Simulation summary

| Formula | Space group | Case | Theory | Result |
|---|---|---|---|---|
| ZrGeO$_4$ | Cmmm | - | PBEsol | hole effective mass m$_h$* harmonically averaged over directions 1.699 m_e; isotropic shear modulus μ (Hill approximation) 93.35 GPa; Young's modulus E in the Hill approximation 243.7 GPa; ν$_H$ 0.305; longitudinal acoustic velocity (polycrystalline average) 7.731 km/s |
| TiNiSi$_2$ | P4/mmm | (001) plane strained biaxially by +1% | PBE | volume per atom 13.0 A^3/atom |
| Mg$_3$Hf$_3$Tl$_2$ | Amm2 | - | LAK | mean density of states in a window of roughly ±0.2 eV centred on E$_F$ 0.527 states/eV per atom |
| Ga$_5$AlP$_3$As$_3$ | Cm | uniaxially strained by +1% along [100] | PBEsol | cell length a 17.25 angstrom; cell length b 3.917 angstrom; c-axis lattice parameter 7.840 angstrom; density 4.467 g/cm3; average nearest-neighbor distance 2.385 angstrom; smallest first-neighbour distance of gallium 2.362 angstrom |